Calculated properties

GaAlInP$_3$ (P3m1, #156), (11-20) slab, film 7.9 angstroms in thickness by PBEsol+D3(BJ) → VBM depth below vacuum 5.46 eV
Y$_4$C$_4$IBr$_3$, nanosheet by PBEsol → formation energy from the elements -1.17 eV per atom
CuSn$_3$O$_4$ (P4mm, #99), Sn-site Al (Al$_{Sn}$) (site 1 of 3), 1-in-12 replacement by rev-vdW-DF2 → D(E) averaged from about 0.4 eV below to about 0.4 eV above E$_F$ 0.116 states/eV per atom
Li$_2$TaNbO$_6$ (R-3, #148), (11-20) slab, film 7.7 angstroms in thickness by r2SCAN → VBM depth below vacuum 7.19 eV